r2SCAN on r2SCAN+rVV10 geometries gives a C atom (bonded to H, N and C) of intact adsorbed pyrrole on SiO2 (amorphous, dried, strained and exposed Si, free OH: 1.4/nm²) (coverage 0.69 per nm²) (remark: one small patch, and a learned potential made the glass; the surface is metastable, as it has a lower form; less sure, as electrons probably drifted into a level that the hole pulls down) a Bader charge of C (with the core hole, counting its charge) of -0.61 e and an adsorbate's gain of Bader electrons with the core hole (which overstates the charge transfer) of 0.18.